Simulation summary

β-MgPd3 (space group Pm-3m) was studied in DFT-PBEsol, where its DOS near E_F (about ±0.2 eV) equals 0.926 states/eV per atom, its average v_F equals 3.354 10⁵ m/s, its direction-averaged ω_p equals 5.991 eV and its directionally averaged resistivity–mean free path product equals 7.625 10⁻¹⁶ Ω m².

Within r2SCANh, wurtzite InN (ε_biax = -3% in the (0001) plane) is found to have a theoretical min. direct gap of 0.653 eV. Experimentally, unstrained InN (P63mc) has a band gap of 0.7 eV (300 K, direct).